First-principles data

lithium thioantimonate (Li3SbS4) (P3121) by r2SCAN -> atomic volume 22 A^3/atom
lithium thiogallate (LiGaS2) (P212121) by r2SCAN -> formation energy -1.1 eV/atom
CsLuTe2 (R-3m) by HSE06 -> computed lowest direct bandgap 2.63 eV
FeScF6 (R-3), transition: Néel by r2SCAN+U fit to orders, Monte Carlo -> T_N from exchange constants fitted to spin-configuration energies 6 K
Co6LiP4 (P-6m2) by r2SCAN -> atomic volume 11 A^3/atom
Li2Mn3Te4 (I-42m) by r2SCAN+rVV10 -> formation energy -0.7 eV/atom
BaCu3O4 (Cmmm) by r2SCAN+rVV10 -> shear modulus μ 41 GPa, Young's modulus (Y) 107 GPa
Be3Fe (P63/mmc), no spin by PBE -> formation energy -0.2 eV/atom
NaMn2AsTe (I4mm) by r2SCAN+rVV10 -> magnetic moment 0.0 Bohr magnetons per atom
La2BrCl2 (C2/m) by r2SCAN+rVV10 -> atomic volume 31 A^3/atom
titanium monoxide (TiO) (P-62m) by r2SCAN+U -> mass density 5.06 g/cm³, decomposition energy (negative if stable) 13 meV/atom, N(E_F) 0.10 per eV per atom; vs lab value: TiO (fcc, Fm-3m): density 4.95 g/cm³
Be2C3W2 (P63/mmc) by r2SCAN -> atomic volume 9 A^3/atom
Al2Co2FeTi (I4/mmm) by r2SCAN -> atomic volume 12 A^3/atom
CaCl4Cr (I4/mcm) by r2SCAN+rVV10 -> computed lowest direct bandgap 1.91 eV
cesium uranate (Cs2UO4) (I4/mmm) by r2SCAN -> bulk modulus 47 GPa
FeSi3Ti4 (I4/mcm), no spin by r2SCAN -> shear modulus μ 125 GPa, Young's modulus (Y) 302 GPa
FeMgO8S2 (C2/m) by r2SCAN+U -> magnetic moment 0.0 Bohr magnetons per atom
LuO8RbW2 (Pbcn) by HSE06 -> atomic volume 16 A^3/atom
Fe5Si2Ti3 (P4/mbm) by r2SCAN (remark: the magnetic order is undecided) -> maximum local magnetic moment 1.85 μB, magnetic polarization J 0.33 T, absolute spin polarisation at the Fermi level 51 %, energy advantage of parallel spin alignment over the best alternative arrangement 0.0 meV per magnetic atom
Li3Ni2In3O8 (C2) by r2SCAN+U -> atomic volume 10 A^3/atom
BaKS4V (P21/m) by PBE -> atomic volume 30 A^3/atom
CsI6KSn2 (R3) by r2SCAN+rVV10 -> formation energy -1.0 eV/atom
Br6HfRa (R-3) by HSE06 -> computed band gap E_g 4.4 eV
BaF6Zn2 (P63/mcm) by HSE06 -> computed band gap E_g 7.1 eV
C6La2Y (C2/m) by r2SCAN -> magnetic moment 0.0 Bohr magnetons per atom
Ir2Ti5V (P-4m2) by r2SCAN -> maximum local magnetic moment 0.73 μB, magnetic polarization J 0.00 T, absolute spin polarisation at the Fermi level 0.0 %
GeReO4 (I41md) by r2SCAN -> maximum local magnetic moment 1.31 μB, magnetic polarization J 0.00 T, energy advantage of parallel spin alignment over the best alternative arrangement -212 meV per magnetic atom
NaMnFeF6 (P42nm) by r2SCAN+U -> mass density 3.58 g/cm³
B2BiF3O3 (P1) by HSE06 -> formation energy -2.4 eV/atom
molybdenum trichloride (MoCl3) (Fddd) by r2SCAN+U+rVV10 -> maximum local magnetic moment 2.13 μB, magnetic polarization J 0.00 T, energy advantage of parallel spin alignment over the best alternative arrangement -16 meV per magnetic atom
barium antimonate (BaSb2O6) (P-31m) by r2SCAN -> bulk modulus 96 GPa
I8Mn3Na2 (R-3m) by r2SCAN+U -> magnetic moment 0.0 Bohr magnetons per atom